| crystal | space group | functional | refractive index at 589 nm (at 36° from c) | refractive index at 589 nm (along b) | refractive index at 589 nm (at 33° from a) |
|---|---|---|---|---|---|
| C3H9SBr | P21/m | r²SCAN+rVV10 shifted to the HSE06 gap | 1.70 | 1.75 | 1.76 |